[r2SCAN meta-GGA] extra Ag atom in porous OSG (SiCOH) with CH3:Si = 2:3, for q = +2, averaged over cells with only the lowest-energy site of each counted (remark: this method missed its lab check; the glass is a bond-switching model): first-neighbour distance of the Ag atom = 2.20 Å
[transition-state theory on r2SCAN+rVV10] β-Si3N4(0001) slab covered with 6.0 Cl/nm² and 6.0 NH/nm², etch step (*N)2(*NH)SiCl + HF(g) → (*N)(*NH)SiClF + *NH (HF breaking the Si-N back bond (to *N)), computational cell spanning 1.50 nm² in the surface plane (remark: this method missed its lab check on barriers; a higher saddle may lie on the way): common logarithm of the rate in s⁻¹ per empty site for crossing the barrier from the gas at 1 Torr and 25 °C = -22.6, common logarithm of the rate in s⁻¹ per empty site for crossing the barrier from the gas at 1 Torr and 250 °C = -12.0, common logarithm of the rate in s⁻¹ per empty site for crossing the barrier from the gas at 1 Torr and 600 °C = -6.2, log10 k (k in s⁻¹, reaction from the adsorbed state, 25 °C) = -16.6, log10 k (k in s⁻¹, reaction from the adsorbed state, 250 °C) = -5.0
[ωB97M-V/SMD//B3LYP-D4] attack of two HF molecules in water that cleaves the Si–O bond of Si(OSiH3)3-OSiH3 (a molecular model of SiO2), reactants plus 3 explicit H2O, preformed etchant complex conc. 1 M, associative mechanism (remark: this method missed its lab check): ΔGPC relative to isolated reactants (T = 25 °C) = 31.5 kJ/mol
[r2SCAN+rVV10] substrate-free film of 6 cation layers cut parallel to (0001) from a wurtzite-type AlN crystal (P63mc), 2×2 cell, adsorbates: OH⁻ (positive face) and H⁺ (negative face), coverage 4 per 33 Å² on each face (remark: not checked against measurements; unsure, as the film's gap is nearly or fully closed in r2SCAN+rVV10; includes the effect of the field from its faces' net charge; the bare film is only metastable): E(products) − E(reactants) per pair of charges put on the faces when the bare slab takes up H2O = -4.402 eV
[DFT (PBEsol)] Ir (Fm-3m), (7 5 -1)-oriented surface, stepped surface with (110) terraces, unreconstructed (remark: not checked against measurements): work function Φ = 5.07 eV
[HSE06 ΔSCF on HSE06+D3(BJ) geometries] a-HfO2/ML-WSe2, W atom (bonded to 1 H at 1.86 Å and 5 Se at 2.47 to 2.57 Å; bonded to the added H; 3.2 Å into the monolayer WSe2 from the other interface) at a Se vacancy with added 2 H (charge 0; 2.0 Å into the monolayer WSe2 from the interface) in a stack (remark: atoms' shifts narrowly missed their lab check; one small model of the interface): ΔEB(W 4f) relative to the mean defect-free monolayer WSe2 line = 0.16 eV
[LAK on r2SCAN geometries] F-43m SiGe with [Be_Ge] = 1.5×10²¹ cm⁻³ (6.25% of Ge sites), ordered-alloy model without spin-orbit coupling, periodic arrangement of neutral dopant atoms, undoped bulk r2SCAN cell dimensions (remark: not checked against measurements): impurity scattering potential for holes (rms matrix element times cell volume) at q = 0.80 Å⁻¹ and 0.36 eV from the valence band edge = 110 eV Å³
[rev-vdW-DF2 on r2SCAN+rVV10 geometries] a-SiOCN containing 11 at.% H (Si40O40N18C10H14 cell), reaction Si-C + HCl → Si-Cl + H-C of one molecule with one Si-C bond, single site chosen for a low-energy transition state: bond length 1.98 Å, Si under attack with 3 O and 1 C neighbors, departing C with 2 H and 2 Si neighbors and angles to the bond of 101°, 102° and 140° (remark: the same calculation in r2SCAN+rVV10 missed its lab check on reaction energies; the glass is a bond-switching model; includes a lasting rearrangement of the glass): energy of the product minus that of the free molecule plus the empty glass = -2.24 eV